{"compound": "Ba6SrMg2Ca3", "space_group": "#44", "method": "PBEsol", "polycrystalline longitudinal sound velocity [km s⁻¹]": 2.575, "isotropic aggregate V_S [km s⁻¹]": 1.464, "Debye characteristic temperature from elastic data [K]": 136.9}
{"compound": "Mg2Al3GaO8", "space_group": "#8", "method": "PBEsol", "formation energy [eV atom⁻¹]": -2.7}
{"compound": "Zr3Pd4Sb4", "space_group": "#121", "method": "HSE06", "remark": "without LO-TO splitting", "highest Γ-point phonon frequency [cm-1]": 223}
{"compound": "ZrNbAl4", "space_group": "#191", "method": "HISS+SOC", "mean atomic volume [Å³ per atom]": 17}
{"compound": "indium(II) oxide (InO)", "space_group": "#139", "method": "M06-HF", "calculated minimum direct band gap [eV]": 7.811}
{"compound": "SrSbPO6", "space_group": "#149", "system": "lattice fixed to that of SrSbAsO6", "method": "PBEsol", "remark": "without LO-TO splitting", "highest Γ-point phonon frequency [cm-1]": 707}
{"compound": "HfPtZn2", "space_group": "#216", "method": "HSE06", "compression modulus [GPa]": 148}
{"compound": "La3YO", "space_group": "#221", "system": "lattice fixed to that of La3InO", "method": "WC", "remark": "doubtful", "near-Fermi-level density of states (DOS, window half-width ≈ 0.2 eV) [states/eV per atom]": 0.820}
{"compound": "AuGeAs", "space_group": "#156", "method": "HSE06", "compression modulus [GPa]": 92}
{"compound": "Mg2GeO4", "space_group": "Imma", "method": "rigid-ion Morse (force field)", "VRH shear modulus G [GPa]": 70.61, "Young's modulus (Voigt–Reuss–Hill average) [GPa]": 184.9, "E − E(Fd-3m) [meV/atom]": 71.99, "Voigt-Reuss-Hill Poisson ratio ν_VRH": 0.309, "polycrystalline longitudinal sound velocity [km s⁻¹]": 7.824, "isotropic aggregate V_S [km s⁻¹]": 4.110, "measured": "Mg2GeO4 (olivine structure, Pnma): longitudinal speed of sound = 7.4 km/s (polycrystal, bulk density 4.028 g/cm3), transverse speed of sound = 4.22 km/s (polycrystal, bulk density 3.97 g/cm3); Mg2GeO4 (spinel, Fd-3m): shear modulus = 110 GPa (single crystal, 298 K)"}
{"compound": "MnZrO3", "space_group": "#148", "method": "HSE06", "formation energy [eV atom⁻¹]": -2.9}
{"compound": "Co4Pt", "space_group": "Immm", "system": "on the lattice of Co4Ni", "method": "LDA", "net spin moment [Bohr magnetons per atom]": 1.3}
{"compound": "CaPdAlGe", "space_group": "#160", "method": "rVV10", "near-Fermi-level density of states (DOS, window half-width ≈ 0.2 eV) [states/eV per atom]": 0.555, "mean Fermi velocity ⟨v_F⟩ [10⁵ m/s]": 4.840}
{"compound": "VAl2", "space_group": "#65", "system": "lattice fixed to that of TiAl2", "method": "HSE12s", "near-Fermi-level density of states (DOS, window half-width ≈ 0.2 eV) [states/eV per atom]": 0.416}
{"compound": "KGeSb", "space_group": "#160", "method": "PBEsol", "remark": "doubtful", "CBM effective mass [m₀]": 0.07}
{"compound": "CaAuF5", "space_group": "#2", "system": "+0.5% equibiaxial strain in (001)", "method": "HSE06", "calculated bandgap [eV]": 4.5}